a V_O+2H defect near the interface of Al2O3 on GaAs(001) with an Ga-terminated surface (0.1 Å into the amorphous Al2O3 from interface 1, the upper cation-terminated (001) face of GaAs against Al2O3) was studied in hybrid DFT (HSE06) (remark: one site in one model; one charge is only metastable; includes a wider rearrangement of the stack; this method missed its lab check), where its Et − Ev (+2/+1), GaAs equals 1.72 eV and its Et − Ev (0/-2), GaAs equals 1.34 eV.
Within hybrid DFT (HSE06), near-interface O vacancy in HfO2/GaAs(110) (d = 4.2 Å from interface 1 (upper GaAs(110)/a-HfO2 interface) into amorphous HfO2, coordinated by 4 Hf) (remark: one site in one model; one charge is only metastable; the defect moves or rebonds away from this site; not converged with the cell's size; a lower structure may be missing; this method missed its lab check) is found to have an Et − Ev (+2/+1), GaAs of 2.67 eV, a (+2/+1) charge transition level below the CBM of GaAs of -1.42 eV, a (+2/+1) charge transition level above the a-HfO2 VBM of 6.09 eV and an Ec − E(+2/+1), amorphous HfO2 of -0.54 eV.